Calculated properties

indium gallium zinc oxide [P2/m, monoclinic], vacancy-hydrogen pair (Va_In–H_i), Ga and Zn ordered in rows, charge -1, spin 1/2, on the In site with 6 O at a mean 2.19 Å, about Cs symmetry, nucleus: Ga with 5 O at 1.87 to 2.20 Å, 4.63 Å from the atom with the most spin, mean of 2 alike; r2SCAN on HSE06 geometries (remark: the isotropic part lacks core polarization; in a test radical the isotropic part was over 25% off the all-electron value); ⁶⁹Ga isotropic hyperfine coupling: -7.63 MHz; axial hyperfine coupling constant b of ⁶⁹Ga (with A∥ = a + 2b): 0.42 MHz
Al [Fm-3m], Mg on Al's site at the intrinsic stacking fault on (111); RPBE on rescaled r2SCAN geometries (VASP) (remark: not checked against measurements); ΔE_seg (site adjacent to the fault plane, nearest position, negative = segregation favored): -0.021 eV
two-atom system of uncharged Te and La in free space, energetically lowest electronic state obtained; scalar-relativistic r2SCAN; splitting between the two lowest-energy electron configurations found (R = 2.2 Å): 0.57 eV; splitting between the two lowest-energy electron configurations found (R = 2.4 Å): 0.49 eV
Mo(cyclo[C(CHCH3)CHCHCHCHCH])(PhEt) adsorbed on Mo(321), PhEt: ethylbenzene; optB88-vdW//rev-vdW-DF2 (remark: the same calculation in rev-vdW-DF2 missed its lab check; close to its periodic image, so may depend on the cell's size); energy of formation from Mo(s), CH4(g) and H2(g): 10.81 eV